Q: What does HSE06 ΔSCF on r2SCAN+rVV10 geometries give for a surface Hf atom (bonded to 6 O; 3.3 Å below the surface's top heavy atom; one of 4 alike) of amorphous HfO2 surface with OH at an areal density of 6.7 nm⁻² (remark: its lab check passed, but had no case like this; one small patch, and a learned potential made the glass; less sure for a transition metal in a compound)?
A: The core-level Hf 4f7/2 binding-energy shift (relative to the substrate's own line) is 0.28 eV.